Simulation summary

When tetragonal CdZnO2 [P4/mmm] is calculated with rev-vdW-DF2, the average volume per atom is 12 Å³/atom. When trigonal W4SeTe7 [P3m1] (-1% biaxial strain in the (0001) plane) is calculated with r2SCAN+rVV10, the calculated minimum direct band gap is 0.814 eV.